DFT results

Within phonons alone in r2SCAN, at 300 K, MgZn2-type DyRe<sub>2</sub> is found to have a r2SCAN electron mean free path at 300 K of 3.1 nm. Within phonons alone in r2SCAN, at 300 K, hexagonal Cu<sub>3</sub>Sn<sub>2</sub>Sb in P6<sub>3</sub>/mmc, No. 194 is found to have a r2SCAN electron mean free path at 300 K of 9.6 nm.